Compound; Space group; Case; Theory; Remark; Result
Ga2AlNP2; Cm; -; PET-MAD-S 1.6 (machine-learned potential); -; "Hill shear modulus 64.15 GPa; isotropic Young's modulus in the Voigt–Reuss–Hill (VRH) scheme 158.8 GPa; ν_H 0.238; Vickers hardness predicted by an empirical model 9.687 GPa; v_L (polycrystal) 6.839 km s⁻¹; speed of sound (shear waves, polycrystal) 4.010 km s⁻¹"
aluminum trihydride; Fd-3m; neutral H vacancy defect, calculated in a cell of 64 atoms; GGA-PBEsol; doubtful; total spin moment m_s of the cell 1 μ_B
WMoSSe3; Cm; atomically thin sheet, number of layers: 1; HSE06@PBE; doubtful; ionisation energy 5.34 eV
Sb4S5Se; Cm; -; HSE06@PBE; -; computed minimum vertical band gap 0.354 eV